crystal  case  functional  remark  transition-state energy referenced to the vapour-phase reactant [eV]
cleavage of SiH3CH3* into SiH2CH3* and H* on the (100) face of Co/Si-terminated CoSi predosed with 2.6 acac per square nanometre  1.56 nm² cell, acac: acetylacetonate  rev-vdW-DF2  this method missed its lab check on clean surfaces' barriers; any barrier to entering the layer is left out; the top lies below the separated reactants or products  -0.26